CuNbO3 in P21/c, (100) biaxial strain, ε = +1.6%; PBEsol; lowest photon energy hν with α ≥ 10 μm⁻¹ 1.474 eV; refractive index at a wavelength of 589 nm 3.224; refractive index at a wavelength of 193 nm 1.905; Im(ñ) at 193 nm 1.483
TlNiAlF6 in P312, +3.6% biaxial strain in the (0001) plane; PBEsol+SOC; largest local spin magnetic moment μ_spin 1.676 μB; magnitude of the largest atomic orbital magnetic moment 0.189 μB